{"compound": "Al2CuNi", "space_group": "No. 44", "system": "+2% biaxial strain in the (001) plane", "method": "r²SCAN", "unit cell dimension a [Å]": 2.801, "lattice constant b [Å]": 7.960, "length of lattice vector c [Å]": 4.650, "mass per unit volume [g cm⁻³]": 5.645, "average nearest-neighbor distance [Å]": 2.511, "minimum distance from Al to its nearest neighbors [Å]": 2.506}
{"compound": "In4NP2As", "space_group": "No. 115", "system": "Pmm2 order with 57% unlike pairs", "method": "HSE06", "calculated energy band gap [eV]": 0.28}
{"compound": "YSi2", "space_group": "I41/amd", "system": "on the lattice of USi2", "method": "HSE06", "calculated energy band gap [eV]": 0.00, "measured": "unstrained YSi2 (phase not stated): band gap 0 eV (metallic, no gap)"}
{"compound": "W8Nb", "space_group": "No. 139", "method": "MACE-MPA-0 (machine-learned potential)", "remark": "without LO-TO splitting", "top zone-centre optical mode [1/cm]": 244}
{"compound": "InAu3Ag", "space_group": "No. 2", "method": "MS-PBEl", "remark": "doubtful: it includes the strain energy of another functional's geometry", "enthalpy of formation [eV/atom]": -0.09}
{"compound": "rutile NiF2", "space_group": "No. 136", "method": "GGA-PBEsol", "net spin moment [μB/atom]": 0.00}
{"compound": "ZrHfSi2O8", "space_group": "No. 6", "system": "on the lattice of HfZrTi2O8", "method": "r²SCAN", "hole effective mass m_h* harmonically averaged over directions [m_e]": 1.877}
{"compound": "Zn5Au", "space_group": "No. 11", "system": "-0.75% biaxial strain in the (010) plane", "method": "r²SCAN", "average DOS within approximately ±0.4 eV of the Fermi level [states/eV per atom]": 0.246, "E_strain [meV per atom]": 1.056, "direction-averaged in-plane stress σ_ip (positive for tension) [GPa]": -1.187}
{"compound": "C10Br8N2", "space_group": "No. 14", "method": "evGW0@r²SCAN", "calculated energy band gap [eV]": 4.78}
{"compound": "AlCoTa", "space_group": "No. 189", "method": "SevenNet-l3i5 (machine-learned potential)", "mean atomic volume [Å³/atom]": 14.2}
{"compound": "CsKZn2Bi2", "space_group": "P-3m1", "method": "BLYP", "mean atomic volume [Å³/atom]": 38.8}
{"compound": "GaAlS2Se", "space_group": "No. 36", "method": "r²SCAN+D3(BJ)", "mean atomic volume [Å³/atom]": 20.5}
{"compound": "C4H8N3O4As", "space_group": "P1", "method": "HSE06+D3", "mass per unit volume [g cm⁻³]": 2.006, "average nearest-neighbor distance [Å]": 1.174, "unit cell dimension a [Å]": 4.585, "length of lattice vector c [Å]": 6.739, "⟨d⟩ from the As site to its 4 NNs [Å]": 1.643}
{"compound": "MoWPt4Si6", "space_group": "Pm", "system": "-3% biaxial strain in the (001) plane, other dimensions held", "method": "optB88-vdW", "average DOS within approximately ±0.4 eV of the Fermi level [states/eV per atom]": 0.209}
{"compound": "ordered Ta0.5Nb0.5N", "space_group": "No. 44", "system": "-3% biaxial strain in the (001) plane", "method": "GGA-PBEsol", "unit cell dimension a [Å]": 2.801, "lattice constant b [Å]": 2.802, "length of lattice vector c [Å]": 10.38, "mass per unit volume [g cm⁻³]": 12.31, "average nearest-neighbor distance [Å]": 2.160, "minimum distance from N to its nearest neighbors [Å]": 2.156}
{"compound": "Pt2PdSb2", "space_group": "No. 166", "system": "-2% uniaxial strain along [11-20]", "method": "SevenNet-0 (machine-learned potential)", "mean atomic volume [Å³/atom]": 20.4}
{"compound": "Ti5Cu6W", "space_group": "No. 65", "method": "HSE06", "calculated energy band gap [eV]": 0.00}
{"compound": "Fe2S3N", "space_group": "Cc", "method": "GGA-PBEsol", "net spin moment [μB/atom]": 0.08}
{"compound": "NiTaF6", "space_group": "I4/mmm", "method": "HSE06", "net spin moment [μB/atom]": 0.12}
{"compound": "Sn7Se6Te", "space_group": "C2/m", "system": "on the lattice of Ge7Se6Te", "method": "mTASK", "calculated energy band gap [eV]": 0.00}
{"compound": "Ta3AsS6", "space_group": "No. 11", "method": "rev-vdW-DF2", "mean atomic volume [Å³/atom]": 18.6}
{"compound": "PtTa8", "space_group": "No. 139", "method": "SevenNet-0 (machine-learned potential)", "remark": "without LO-TO splitting", "top zone-centre optical mode [1/cm]": 134}
{"compound": "CoSc2As", "space_group": "No. 38", "method": "r²SCAN", "unit cell dimension a [Å]": 3.885, "lattice constant b [Å]": 3.595, "length of lattice vector c [Å]": 9.921, "mass per unit volume [g cm⁻³]": 5.364, "average nearest-neighbor distance [Å]": 2.594, "minimum distance from As to its nearest neighbors [Å]": 2.486}
{"compound": "wurtzite-stannite Cu2MgSiSe4", "system": "+1.5% biaxial strain in the (010) plane", "method": "r²SCAN", "longest Si bond length in the first coordination shell [Å]": 2.314, "out-of-plane strain ε_⊥ for the (010) orientation [%]": -1.370}
{"compound": "AlTlF6", "space_group": "No. 148", "method": "HSE06", "lowest ω_opt(Γ) (< 0 if imaginary) [1/cm]": 111.3}
{"compound": "SnS2", "space_group": "R-3m", "system": "+1.5% biaxial strain in the (10-10) plane, other dimensions held", "method": "r²SCAN+D3(BJ)", "calculated lowest direct bandgap [eV]": 1.998, "measured": "unstrained SnS2 (CdI2 type, P-3m1): smallest direct gap 2.88 eV (single crystal, forbidden direct transitions, optical absorption)"}
{"compound": "BiZnNaSb", "space_group": "No. 139", "method": "GGA-PBEsol", "incompressibility [GPa]": 22}
{"compound": "NiCuPt10", "space_group": "No. 10", "method": "PET-OMat-S (machine-learned potential)", "lowest ω_opt(Γ) (< 0 if imaginary) [1/cm]": 10.63}
{"compound": "Cu2LiSbSe4", "space_group": "No. 121", "method": "MACE-MPA-0 (machine-learned potential)", "C44 [GPa]": 13.68, "ν (Hill average)": 0.350, "longitudinal wave speed c_L in a polycrystal [km s⁻¹]": 3.411, "S-wave velocity of the polycrystalline material [km s⁻¹]": 1.638, "Θ_D (elastic) [K]": 189.2}
{"compound": "Pt2MoS6", "space_group": "No. 12", "method": "r²SCAN+rVV10", "mean atomic volume [Å³/atom]": 19.1}
{"compound": "Al4Ga2As3Sb3", "space_group": "No. 156", "method": "r²SCAN+rVV10", "calculated lowest direct bandgap [eV]": 0.196}
{"compound": "CuPd3Pt2", "space_group": "No. 123", "system": "+1.6% uniaxial strain along [100], other dimensions held", "method": "EAM (force field)", "E_strain [meV per atom]": 3.156, "uniaxial normal stress (compression negative) [GPa]": 4.294}